Within r2SCAN, Nb2PdSn2 (No. 12) is found to have a mass density of 8.89 g cm⁻³, an E_compound − E_competing phases of 59 meV/atom, a cohesion energy of 4.96 eV/atom and an electronic DOS g(E_F) of 0.55 per eV per atom.
Within r2SCAN, the (120) face of LuReN3 (No. 62) is found to have a work function of 4.66 eV.
TiMoRe2 (No. 225) was studied in r2SCAN, where its formation energy from the elements equals -0.34 eV/atom.
Within r2SCAN+rVV10, MgNiFeSnSe4 (No. 11) is found to have a formation energy from the elements of -0.62 eV/atom.
Within r2SCAN, the (331) face of Heusler Co2MnSb is found to have a work function of 4.23 eV.
Within r2SCAN+rVV10, Cu2Zn3S4 (No. 4) is found to have a V/N of 17.8 Å³/atom.
Within r2SCAN, SrCd2O3 (Cmcm) is found to have a net magnetic moment μ of 0.00 Bohr magnetons per atom.
HfTa2Se4 (Pnnm) was studied in r2SCAN+rVV10, where its V/N equals 20.1 Å³/atom.